Calculated properties

crystal & symmetry & system & functional & remark & result \\
\hline
BaY$_{2}$H$_{7}$ & I4/mmm & - & DFT-r2SCAN & - & ρ$_{calc}$ 4.24 g/cm3; formation energy ΔE$_{cp}$ relative to the most competing phases 35 meV/atom; E$_{coh}$ 3.34 eV atom⁻¹; density of states at the Fermi level 0.15 per eV per atom \\
K3InP2 & Ibam & - & DFT-HSE06 & - & calculated minimum direct energy gap 1.65 eV \\
NaLiAuBi & Pmmn & - & r2SCAN+rVV10 & - & net spin moment 0.00 μ_B/atom \\
Na2PdP2 & P21/c & start: r²SCAN & G0W0@r2SCAN & - & minimum direct G0W0 band gap (r2SCAN starting point) 1.26 eV; difference between the direct and fundamental band gaps (G0W0 from r2SCAN) 0.68 eV \\
Tl$_{2}$V$_{2}$HBr$_{5}$ & Cm & - & r2SCAN+U+rVV10 & - & volume per atom 26.4 Å3/atom \\
LiTlMoO4 & Cm & ion: He, by: interstitial & the learned potential PET-MAD (on structures that it relaxed and DFT didn't) & - & MLIP-predicted E$_{m}$(He_i) 0.64 eV; 3D migration barrier of interstitial He (machine-learning potential) 0.86 eV \\
NaV$_{2}$O$_{4}$ & Pmmn & - & r2SCAN+U & the magnetic order is undecided & net spin moment 0.43 μ_B/atom \\
W$_{2}$Fe$_{3}$Si & P6$_{3}$/mmc & - & DFT-r2SCAN & - & ρ$_{calc}$ 12.33 g/cm3; formation energy ΔE$_{cp}$ relative to the most competing phases -18 meV/atom; E$_{coh}$ 5.92 eV atom⁻¹; density of states at the Fermi level 0.51 per eV per atom \\
LaGdCl6 & P-1 & - & DFT-r2SCAN & - & maximum on-site magnetic moment 6.98 μB; volume magnetization μ$_{0M}$ 0.40 T; energy gain of the FM state over the most stable alternative spin configuration 0.0 meV per magnetic atom \\
barite-type rubidium perchlorate & - & - & diffusion Monte Carlo on cohesion (with LDA's fixed nodes, against r2SCAN+rVV10) & - & diffusion Monte Carlo correction to the cohesive energy -0.24 eV atom⁻¹ \\
Ni$_{2}$Mn$_{3}$O$_{8}$ & P$\bar{1}$ & - & r2SCAN+U & - & net spin moment 0.38 μ_B/atom \\
Yb$_{3}$Al$_{2}$O$_{5}$F$_{2}$ & I4/mmm & - & DFT-r2SCAN & - & ρ$_{calc}$ 8.43 g/cm3; formation energy ΔE$_{cp}$ relative to the most competing phases 93 meV/atom; E$_{coh}$ 5.82 eV atom⁻¹ \\